Simulation summary

r2SCAN gives Pd3F10 (C2/m) a spin polarisation of a current along its best direction of 0.0 %, a largest altermagnetic splitting of 0.00 eV and a mean altermagnetic splitting of 0.000 eV.
r2SCAN gives Cu2(PO4)(OH) (Pnnm) a spin polarisation of a current along its best direction of 0.0 %, a largest altermagnetic splitting of 0.00 eV, a mean altermagnetic splitting of 0.000 eV and a lead of the best altermagnetic order over the best other of -2.9 meV per magnetic atom.
r²SCAN+U predicts that NiWO4 (I41md) has a spin polarisation of a current along its best direction of 0.0 %, a largest altermagnetic splitting of 0.00 eV, a mean altermagnetic splitting of 0.000 eV and a lead of the best altermagnetic order over the best other of -4.8 meV per magnetic atom.
r2SCAN gives post-perovskite IrNaO₃ a spin polarisation of a current along its best direction of 0.0 %, a largest altermagnetic splitting of 0.00 eV and a mean altermagnetic splitting of 0.000 eV.
r²SCAN+U predicts that tetragonal MoNiO₄ (I4₁md, No. 109) has a spin polarisation of a current along its best direction of 0.0 %, a largest altermagnetic splitting of 0.00 eV, a mean altermagnetic splitting of 0.000 eV and a lead of the best altermagnetic order over the best other of -6.2 meV per magnetic atom.
r²SCAN+U+rVV10 gives monoclinic TiNa₃Cl₆ (P2₁/c, No. 14) a spin polarisation of a current along its best direction of 0.0 %, a largest altermagnetic splitting of 0.00 eV, a mean altermagnetic splitting of 0.000 eV and a lead of the best altermagnetic order over the best other of -0.5 meV per magnetic atom.
r²SCAN+U predicts that triclinic ZnCoPO₅H (P-1, No. 2) has a spin polarisation of a current along its best direction of 0.0 %, a largest altermagnetic splitting of 0.00 eV and a mean altermagnetic splitting of 0.000 eV.
r2SCAN gives tetragonal Cu₂LiF₆ (P4₂/mnm, No. 136) a spin polarisation of a current along its best direction of 0.0 %, a largest altermagnetic splitting of 0.00 eV, a mean altermagnetic splitting of 0.000 eV and a lead of the best altermagnetic order over the best other of -43.3 meV per magnetic atom.
r2SCAN predicts that orthorhombic CoLuH₃ (Cmcm, No. 63) has a spin polarisation of a current along its best direction of 0.0 %, a largest altermagnetic splitting of 0.00 eV and a mean altermagnetic splitting of 0.000 eV.
r²SCAN+U predicts that monoclinic RuFe₃Li₂O₈ (C2/m, No. 12) has a spin polarisation of a current along its best direction of 0.0 %, a largest altermagnetic splitting of 0.00 eV and a mean altermagnetic splitting of 0.000 eV.
r²SCAN+rVV10 predicts that cubic Gd₃CBr₃ (I4₁32, No. 214) has a spin polarisation of a current along its best direction of 60 %, a largest altermagnetic splitting of 0.36 eV, a mean altermagnetic splitting of 0.060 eV and a lead of the best altermagnetic order over the best other of 4.7 meV per magnetic atom.
r²SCAN+U+rVV10 gives monoclinic CoTeO₄ (P2₁/c, No. 14) a spin polarisation of a current along its best direction of 0.0 %, a largest altermagnetic splitting of 0.00 eV, a mean altermagnetic splitting of 0.000 eV and a lead of the best altermagnetic order over the best other of -4.9 meV per magnetic atom.
r2SCAN predicts that tetragonal MnNaAs (P4/nmm, No. 129) has a spin polarisation of a current along its best direction of 0.0 %, a largest altermagnetic splitting of 0.00 eV and a mean altermagnetic splitting of 0.000 eV.
r²SCAN+rVV10 predicts that trigonal ReCs₂F₆ (P-3m1, No. 164) has a spin polarisation of a current along its best direction of 0.0 %, a largest altermagnetic splitting of 0.00 eV and a mean altermagnetic splitting of 0.000 eV.
r²SCAN+U predicts that orthorhombic FeLi₂Cl₄ (Imma, No. 74) has a spin polarisation of a current along its best direction of 0.0 %, a largest altermagnetic splitting of 0.00 eV, a mean altermagnetic splitting of 0.000 eV and a lead of the best altermagnetic order over the best other of -4.4 meV per magnetic atom.
r2SCAN gives tetragonal FeY (I4₁/amd, No. 141) a spin polarisation of a current along its best direction of 2 %, a largest altermagnetic splitting of 0.60 eV, a mean altermagnetic splitting of 0.072 eV and a lead of the best altermagnetic order over the best other of 46.6 meV per magnetic atom.